Ti3PbC (#221) / LDA / crystallographic density D_x: 8.21 g/cm³ / energy relative to competing phases: 52 meV per atom / N(E_F): 0.79 per eV per atom
ordered Mg0.8Cd0.2S (#119) / r²SCAN / crystallographic density D_x: 2.65 g/cm³ / energy relative to competing phases: 27 meV per atom / cohesive energy: 3.75 eV per atom
MgMoF6 (#148) / r²SCAN / crystallographic density D_x: 3.67 g/cm³ / energy relative to competing phases: -33 meV per atom / cohesive energy: 4.70 eV per atom
epsilon-Ag2V4O11 / r2SCAN+D4 / crystallographic density D_x: 4.93 g/cm³ / energy relative to competing phases: 1 meV per atom
Rb2S3 (#36) / r2SCAN+rVV10 / crystallographic density D_x: 3.01 g/cm³ / energy relative to competing phases: -43 meV per atom / cohesive energy: 3.15 eV per atom [measured: density = 2.68 g/cm³]
As2TeSe2 (#166) / r2SCAN+rVV10 / crystallographic density D_x: 5.86 g/cm³ / energy relative to competing phases: 70 meV per atom / cohesive energy: 2.82 eV per atom
Ag3FeV2O8 (#15) / r2SCAN+U / crystallographic density D_x: 5.63 g/cm³ / energy relative to competing phases: -4 meV per atom
Ti3Sn7O20 (#65) / r²SCAN / crystallographic density D_x: 6.18 g/cm³ / energy relative to competing phases: 30 meV per atom / cohesive energy: 5.37 eV per atom